Within PET-OMat-S (machine-learned potential), a neutral vacancy on the N sublattice (VN) (site 3 of 4) in ordered Sc<sub>0.875</sub>Ga<sub>0.125</sub>N (space group C2/m, no. 12) (32-atom cell, chemical potentials of the pure elements) is found to have a formation energy E<sub>f</sub> of 3.74 eV.
The neutral Li interstitial (Li<sub>i</sub>) in SrTe<sub>2</sub> (space group I4/mcm, no. 140) (48-site supercell, μ_Te at the Te-rich limit) was studied in vdW-DF3-opt1 (remark: doubtful: it includes the strain energy of another functional's geometry), where its formation energy E<sub>f</sub> equals -0.61 eV.
A neutral Pd-on-Hf antisite defect (PdHf) in HfPd<sub>6</sub>In (space group P4/mmm, no. 123) (32-atom cell, chemical potentials of the pure elements) was studied in SOGGA, where its formation energy E<sub>f</sub> equals 4.28 eV.
Within DFT-PBEsol, a neutral vacancy on the As sublattice (VAs) in Ba<sub>4</sub>AsSe<sub>2</sub> (space group P2<sub>1</sub>/m, no. 11) (28-atom cell, chemical potentials of the pure elements) is found to have a formation energy E<sub>f</sub> of 3.23 eV.
A neutral C vacancy in TiMnGaC (space group P-6m2) (32-atom cell, from the pure elements) was studied in PET-OMat-S (machine-learned potential), where its formation energy E<sub>f</sub> equals 2.26 eV.
Within DFT-HSE06, a neutral vacancy on the Au sublattice (VAu) (site 3 of 4) in Ba<sub>2</sub>Au<sub>5</sub>Ge<sub>3</sub> (space group P-4m2, no. 115) (30-atom cell, chemical potentials of the pure elements) (remark: doubtful: it includes the strain energy of another functional's geometry) is found to have a formation energy E<sub>f</sub> of 1.10 eV.
Within PET-OMat-S (machine-learned potential), a neutral vacancy on the N sublattice (v<sub>N</sub>) (next to 3 Mo and 3 V) in VMo<sub>3</sub>N<sub>4</sub> (space group P-6m2, no. 187) (32-atom cell, chemical potentials of the pure elements) is found to have a formation energy E<sub>f</sub> of 2.64 eV.
A neutral Zn-on-Pd antisite (site 3 of 3) in Ba2Pd4Zn3Ga (space group P-4m2) (30-atom cell, from the pure elements) was studied in DFT-PBEsol, where its formation energy E<sub>f</sub> equals 0.99 eV.
A neutral Ga-on-Se antisite (site 2 of 3) in Ga2SeS (space group Cm) (36-atom cell, from the pure elements) was studied in PET-OMat-S (machine-learned potential) (remark: doubtful: it includes the strain energy of another functional's geometry), where its formation energy E<sub>f</sub> equals 3.00 eV.
Within WC, a neutral vacancy on the S sublattice (VS) (site 1 of 7) in MgCd<sub>2</sub>Zn<sub>4</sub>S<sub>7</sub> (space group Cm, no. 8) (28-atom cell, chemical potentials of the pure elements) (remark: doubtful: it includes the strain energy of another functional's geometry) is found to have a formation energy E<sub>f</sub> of 4.73 eV.
A neutral Se vacancy (site 3 of 5) in HfPt4Se10 (space group P-3m1) (45-atom cell, from the pure elements) was studied in rVV10, where its formation energy E<sub>f</sub> equals 1.66 eV.
A neutral Cd-on-Sb antisite defect (CdSb) in NaCdSb (space group P4/nmm, no. 129) (24-atom cell, chemical potentials of the pure elements) was studied in DFT-PBEsol (remark: doubtful), where its formation energy E<sub>f</sub> equals 1.14 eV.
A neutral vacancy on the N sublattice (VN) in cristobalite-type PNO (space group I2<sub>1</sub>2<sub>1</sub>2<sub>1</sub>, no. 24) (48-atom cell, chemical potentials of the pure elements) was studied in GAM (remark: doubtful: it includes the strain energy of another functional's geometry), where its formation energy E<sub>f</sub> equals 2.83 eV.
A neutral vacancy on the Se sublattice (VSe) (next to 2 Cu, 1 Rh and 1 Se) in Cu<sub>2</sub>RhSe<sub>4</sub> (space group P2/m, no. 10) (28-atom cell, chemical potentials of the pure elements) was studied in DFT-HSE06 (remark: doubtful: it includes the strain energy of another functional's geometry), where its formation energy E<sub>f</sub> equals 1.94 eV.
Within DFT-HSE06, a neutral vacancy on the Ge sublattice (VGe) in SrPd<sub>2</sub>GeP (space group I4mm, no. 107) (25-atom cell, chemical potentials of the pure elements) (remark: doubtful: it includes the strain energy of another functional's geometry) is found to have a formation energy E<sub>f</sub> of 0.99 eV.
A neutral La vacancy (site 1 of 5) in La14InSn (space group P4/mmm) (32-atom cell, from the pure elements) was studied in DFT-HSE06 (remark: doubtful: it includes the strain energy of another functional's geometry), where its formation energy E<sub>f</sub> equals 1.34 eV.